Calculated properties

diamond cubic Si in Fd-3m, In on Si's site next to S on Si's site, in its lowest form at each charge by r²SCAN -> lowest eigenvalue of the elastic dipole tensor in charge state +1, with the Fermi level at the VBM (positive for lattice expansion) 5.9 eV, elastic dipole tensor, middle principal component, q = +1, E_F at VBM, positive if the defect expands the lattice 6.8 eV, most positive principal value of the elastic dipole tensor for charge state +1, Fermi level pinned at the VBM (positive for an expansive defect) 6.8 eV
N_O with added H near the a-SiO2/a-InGaZnO4 interface, in the amorphous InGaZnO4, 3.0 Å away from interface 1 by HSE06 (remark: one site in one model; includes a wider rearrangement of the stack; the passivant doesn't stay bonded at the defect; not checked against measurements) -> E_bind of H (isolated-atom reference, positive = stable against loss of the atom), same charge +2 with and without the atom 4.10 eV
amorphous In-Zn oxide (In:Zn = 1:2), O atom (bonded to 1 In and 3 Zn; 2.98 Å from the defect) at an O vacancy holding two H (charge 0; as two H on metals; the missing O was bonded to 2 In and 2 Zn; nearest metals Zn at 1.9 Å, In at 2.4 Å, Zn at 2.6 Å, In at 2.8 Å and Zn at 3.0 Å) by r²SCAN (remark: not checked against measurements; a learned potential made the glass; with the core hole its sign may differ) -> O 1s XPS binding energy shift (initial-state approximation) referenced to the mean of all O sites in the defect-free film 0.13 eV, O 1s binding energy shift in the initial-state approximation, relative to the same atom without the defect 0.29 eV
amorphous indium gallium oxide with an atomic In:Ga ratio of 2:1, Ga atom (with a share of the trapped electrons; neighbours O at 1.86, 1.87 and 1.99 Å; nearest metal In at 2.64 Å; 4.09 Å from the defect) at interstitial H (charge -1; as a hydroxyl; nearest metals In at 2.5 Å, Ga at 2.6 Å, In at 2.6 Å, In at 2.7 Å and In at 3.3 Å) by r²SCAN (remark: such values missed their lab check; a learned potential made the glass; metals trap two of the electrons, and in HSE06 such forms are almost never as stable as charge +1; the sign means little, as η is near 1) -> ⁷¹Ga quadrupolar coupling constant C_Q -28.6 MHz, η_Q 0.96
H interstitial in amorphous Ga-Zn-O (Ga:Zn = 1:5), site-averaged by HSE06 (remark: a learned potential made the glass; not checked against measurements; some of its traps are shallow in r2SCAN, and may ionise in a larger cell) -> energy of a hydroxyl group with two neighbouring trapped electrons, referenced to the hydride (net charge -1) -0.04 eV
β-Ga2O3, clean (010) surface, ordered monolayer of the thiol C18H38S (R-SH → RS* + H*, R = octadecyl, H* on a surface anion), 4.37 × 10¹⁴ molecules/cm², 3 per cell by rev-vdW-DF2 -> number of tail bonds in the gauche conformation 0 per cell, number of adsorbate–surface bonds averaged over the molecules 1.33 per molecule, mean bond length between adsorbate S and surface Ga 2.35 Å
vacancy on the Si site near the SiO2-on-4H-SiC(1-100) interface, 4H-SiC region, 2.1 Å from interface no. 2, 4 C in the site's first coordination shell by TASK (remark: one site in one model; a metastable level in HSE06; the same calculation in HSE06 missed its lab check) -> (-1/-2) charge transition level above the VBM of 4H-SiC 2.23 eV
bare rutile TiO2(110), surface Ti atom (bonded to 5 O, and to Cl of the adsorbate; 1.0 Å below the adsorbate-free surface's top heavy atom) beside reacted SiMe3Cl (split into C3H9Si (on O) and Cl (on Ti)), coverage 0.87 per nm² by r2SCAN ΔSCF on r2SCAN+rVV10 geometries (remark: its lab check passed, but had no case like this; its calibration, in a metal, may not carry over; other products may be lower; less sure, as electrons probably drifted into a level that the hole pulls down; less sure for a transition metal in a compound) -> Ti 2p3/2 core ionization energy (relative to the vacuum level of the surface with no adsorbate, calibrated using one experimental peak) 463.95 eV
InGaZnO4 (amorphous, low density, 5.53 g/cm³), metal atom (of those within 4 Å) whose 1s level changes most at interstitial H (charge +1) by r²SCAN (remark: such values missed their lab check; a learned potential made the glass; some sites include a lasting rearrangement of the glass) -> ⁷¹Ga QCC magnitude (C_Q), avg. of 12 sites where the metal is Ga 18.5 MHz, magnitude of the weakest ⁷¹Ga NMR quadrupolar coupling C_Q among 12 such Ga sites 8.9 MHz, largest magnitude of the ⁷¹Ga quadrupole coupling constant C_Q over 12 sites where the metal is Ga 29.0 MHz, SD (1σ) of absolute ⁷¹Ga C_Q values (12 Ga sites) 5.1 MHz, mean absolute ⁷¹Ga quadrupolar coupling constant C_Q for the 9 GaO_4 sites 17.5 MHz, mean absolute ⁷¹Ga quadrupolar coupling constant C_Q for the 3 GaO_5 sites 21.5 MHz
YAG (yttrium aluminum garnet), Be atom occupying an Y lattice site (Be_Y) by DD-RSH-CAM (remark: this method missed its lab check on levels) -> 300 K emission peak width (FWHM) for capture of a CBM electron by the 0 charge state 0.84 eV
bromellite (beryllia), B–Li complex (B_Be–Li_Be), lowest formation energy configuration for each q by HSE06 (remark: the pair may not be bound; its two charges lie on unlike sites or axes; not checked against measurements) -> transition level (2-/0) above E_v 7.98 eV, pressure coefficient of the energy separation from the VBM up to the (0/-2) level 30 meV/GPa, pressure coefficient of E_C − ε(0/-2) 20 meV/GPa
a shorted capacitor of polar (Pca21) Hf0.5Zr0.5O2 (001) between V-ended VN(111) electrodes, 8 cation planes thick, ordered alloy, rock-salt VN strained to fit the film, abrupt single-domain model, polarization counted from cubic fluorite by PBEsol on r2SCAN+rVV10 geometries (remark: not checked against measurements) -> electric field in the film perpendicular to the interfaces (positive in the polarisation direction) 2.6 MV/cm